DFT results

fluorinated monoclinic HfO2(-111), with 18.3 F per nm², Hf atom (bonded to 3 N and 5 C, and to F of the surface) of intact adsorbed HfCp(NMe2)3, coverage 0.76 per nm² by PBEsol ΔSCF on r²SCAN+rVV10 geometries (remark: its lab check passed, but had no case like this; the surface is metastable, as it has a lower form; a bond of the surface opens; less sure for a transition metal in a compound) => core-level Hf 4f7/2 binding-energy shift (relative to the substrate's own line) -1.14 eV